{"compound": "tetragonal BiIn2Te4", "space_group": "I4/m, No. 87", "method": "r2SCAN+rVV10", "volume per atom [Å^3/atom]": 35.8}
{"compound": "TlBaHfTaO6", "space_group": "F-43m", "method": "HSEsol", "volume per atom [Å^3/atom]": 13.6}
{"compound": "orthorhombic In2Cr3O12", "space_group": "Pbcn, No. 60", "method": "DFT (r2SCAN)", "volume per atom [Å^3/atom]": 16.3}
{"compound": "tetragonal CsV14S4", "space_group": "P4/mmm, No. 123", "method": "DFT (PBEsol)", "volume per atom [Å^3/atom]": 15.6}
{"compound": "trigonal potassium aluminum tungstate", "space_group": "P-3m1, No. 164", "method": "DFT (r2SCAN)", "volume per atom [Å^3/atom]": 15.7}
{"compound": "monoclinic Ag2MgSn3Se4S4", "space_group": "C2/m, No. 12", "method": "DFT (r2SCAN)", "volume per atom [Å^3/atom]": 23.8}
{"compound": "trigonal Mo3S8", "space_group": "P3m1, No. 156", "method": "r2SCAN+rVV10", "volume per atom [Å^3/atom]": 23.5}
{"compound": "tetragonal GdAgHg22Cd8S32", "space_group": "P-42m, No. 111", "method": "r2SCAN+rVV10", "volume per atom [Å^3/atom]": 25.6}
{"compound": "Ni2AlSi", "space_group": "P4/mmm", "method": "DFT (r2SCAN)", "volume per atom [Å^3/atom]": 11.3}
{"compound": "orthorhombic Be2B2O5", "space_group": "Pbcn, No. 60", "method": "DFT (r2SCAN)", "volume per atom [Å^3/atom]": 10.1}
{"compound": "triclinic FeTi2VO6", "space_group": "P1, No. 1", "method": "r2SCAN+U", "volume per atom [Å^3/atom]": 10.6}
{"compound": "trigonal Y7As3Se6", "space_group": "P-31m, No. 162", "method": "DFT (r2SCAN)", "volume per atom [Å^3/atom]": 27.4}